Formula; Method; Remark; Result
In₂O₃–SnO₂–Al₂O₃–ZrO₂ glass (27 mol% In₂O₃, 34 mol% SnO₂, 14.9 mol% Al₂O₃, 24.1 mol% ZrO₂); r²SCAN+rVV10; a learned potential made the glass; "volumetric mass density 5.893 g/cc; Young's modulus E 127 GPa; average cation coordination number 5.67; avg. bond length 2.069 Å; energy of formation from the elements -2.39 eV atom⁻¹"
La₂O₃–ZrO₂–SiO₂–HfO₂ glass (21.2 mol% La₂O₃, 36.4 mol% ZrO₂, 24.2 mol% SiO₂, 18.2 mol% HfO₂); r²SCAN+rVV10; a learned potential made the glass; "volumetric mass density 5.831 g/cc; Young's modulus E 104 GPa; average cation coordination number 6.17; avg. bond length 2.217 Å; energy of formation from the elements -3.60 eV atom⁻¹"
As₃₇S₃₂Ge₃₁ glass; r²SCAN+rVV10; a learned potential made the glass; "volumetric mass density 4.012 g/cc; Young's modulus E 33.2 GPa; CN_avg 2.97; avg. bond length 2.389 Å; energy of formation from the elements -0.0643 eV atom⁻¹"
Se₆₅Ge₃₅ glass; r²SCAN+rVV10; a learned potential made the glass; "volumetric mass density 4.230 g/cc; Young's modulus E 16.1 GPa; CN_avg 2.69; avg. bond length 2.385 Å; energy of formation from the elements -0.199 eV atom⁻¹"
La₂O₃-Y₂O₃-Al₂O₃ glass (molar ratio 54:24:22); r²SCAN+rVV10; a learned potential made the glass; "volumetric mass density 5.464 g/cc; Young's modulus E 90.3 GPa; average cation coordination number 5.93; avg. bond length 2.314 Å; energy of formation from the elements -3.63 eV atom⁻¹"
glassy Fe₆₁Zr₂₀P₁₉; r²SCAN; a learned potential made the glass; "volumetric mass density 6.863 g/cc; CN_avg 11.9; avg. bond length 2.704 Å; energy of formation from the elements -0.302 eV atom⁻¹"
ZrO₂–Ta₂O₅ glass (76.5 mol% ZrO₂, 23.5 mol% Ta₂O₅); r²SCAN+rVV10; a learned potential made the glass; "volumetric mass density 6.576 g/cc; Young's modulus E 120 GPa; average cation coordination number 6.34; avg. bond length 2.080 Å; energy of formation from the elements -3.39 eV atom⁻¹"
HfO₂-ZnO glass (molar ratio 84:16); r²SCAN+rVV10; a learned potential made the glass; "volumetric mass density 9.167 g/cc; Young's modulus E 148 GPa; average cation coordination number 6.12; avg. bond length 2.096 Å; energy of formation from the elements -3.48 eV atom⁻¹"
Si₀.₆₁B₀.₃₉O₁.₂₅N₀.₃₇ glass; r²SCAN+rVV10; a learned potential made the glass; "volumetric mass density 2.170 g/cc; Young's modulus E 73.7 GPa; average cation coordination number 3.55; avg. bond length 1.571 Å; energy of formation from the elements -2.32 eV atom⁻¹"
amorphous As24Ge11.5Ga9Se55.5; a learned potential; -; "volumetric mass density 4.346 g/cc; total atom concentration 34.24 atoms/nm³; ⟨CN⟩ 2.726"
In₂O₃–MgO–Al₂O₃ glass (43.8 mol% In₂O₃, 46.2 mol% MgO, 10 mol% Al₂O₃); r²SCAN+rVV10; a learned potential made the glass; "volumetric mass density 5.515 g/cc; Young's modulus E 118 GPa; average cation coordination number 5.17; avg. bond length 2.083 Å; energy of formation from the elements -2.25 eV atom⁻¹"
glassy Fe₆₃B₂₀P₁₀Ga₇; r²SCAN; a learned potential made the glass; "volumetric mass density 7.021 g/cc; CN_avg 11.7; avg. bond length 2.462 Å; energy of formation from the elements -0.0598 eV atom⁻¹"